Simulation summary

compound	system	functional	remark	smallest-magnitude principal value of the ⁶³Cu hyperfine tensor [MHz]	intermediate-magnitude principal value of the ⁶³Cu hyperfine tensor [MHz]	largest-magnitude principal value of the ⁶³Cu hyperfine tensor [MHz]	⁶³Cu Fermi contact term due to core polarisation [MHz]
sapphire (aluminium oxide)	Cu replacing Al (Cu_Al), charge +1, spin 1/2, about C1 symmetry, nucleus: Cu with 6 O at 1.86 to 1.99 Å, part of the defect and with the most spin	DFT-HSE06	transition-metal guests' couplings missed their lab check; much of the isotropic part may be the PAW potential's error; the orbital term is left out, and may be large	-112	-216	-614	-152
cubic diamond (carbon)	Cu substitutional (Cu_C), charge -2, spin 1/2, about Cs symmetry, nucleus: Cu with 6 C at 1.78 to 2.49 Å, part of the defect and with the most spin	DFT-HSE06	transition-metal guests' couplings missed their lab check; much of the isotropic part may be the PAW potential's error; the orbital term is left out, and may be large	-257	309	-347	-80.2